Calculated properties

Calculations on triclinic Ag₉NO₁₁Si₂ (P1, triclinic) with DFT-r2SCAN yield a calculated density of 6.34 g/cm³, an energy above the convex hull of competing phases of 8 meV atom⁻¹ and an E_coh per atom of 4.03 eV atom⁻¹.
With DFT-r2SCAN, we obtain for monoclinic Ag₈In₈NTe₁₅ (C2, monoclinic) a calculated density of 5.95 g/cm³, an energy above the convex hull of competing phases of 76 meV atom⁻¹, an E_coh per atom of 2.81 eV atom⁻¹ and a density of states at the Fermi energy of 0.30 per eV per atom.